Computed values

With DFT (LDA), we obtain for rhodochrosite (MnCO₃) a net magnetic moment μ of 0.00 Bohr magnetons per atom. With DFT (r2SCAN), we obtain for VPt₇ (Fm3̄m) a compression modulus of 257 GPa. With EAM (force field), we obtain for CoPd₇ (I4/mmm) a c44 of 79.59 GPa, a Poisson's ratio (Voigt–Reuss–Hill average) of 0.373, a longitudinal sound speed in the polycrystalline material of 4.855 km/s, a transverse wave speed cT in a polycrystalline solid of 2.183 km/s and a θD from the mean sound velocity of 301.7 K. Calculations on Fe₇Ga (I4/mmm) with PET-OMat-S (machine-learned potential) (remark: without LO-TO splitting) yield a top zone-centre optical mode of 286 cm⁻¹. With HLE16, we obtain for SrHgGeSe₄ (Ama2) a CBM effective mass of 0.67 m_e. With MACE-MPA-0 (machine-learned potential), we obtain for Hf₂CoCu₃Al₂ (P3m1) a formation enthalpy of -0.38 eV/atom. With TM, we obtain for Ba2ScN4 (I4/mmm) (on the lattice of Ba2ScO4) a theoretical Eg of 0.00 eV. With SCAN, we obtain for NiAl₃ (Pmmm) (+0.8% equibiaxial strain in (001)) a N(E) within ~0.2 eV of EF of 0.361 states/eV per atom, a Fermi-surface average of vF of 8.183 10⁵ m/s, an energy difference ΔE with respect to the unstrained lattice of 0.609 meV atom⁻¹ and an average in-plane normal stress (+ tensile, − compressive) of 0.865 GPa. With DFT (PBEsol), we obtain for a nanosheet of C₃NH₅Br an E_vac − E_CBM of 2.64 eV. Calculations on Hg₄Ag₃ (I4/mmm) with DFT (r2SCAN) yield an average volume per atom of 20.5 Å3/atom. With hybrid DFT (HSE06), we obtain for CdHgSe₂ (P4/mmm) (pressure: 1 GPa) a N(E) within ~0.4 eV of EF of 0.270 states/eV per atom. Calculations on PbNiC₂O₆ (R3̄m) with DFT (r2SCAN) (remark: doubtful) yield a CBM effective mass of 1.80 m_e.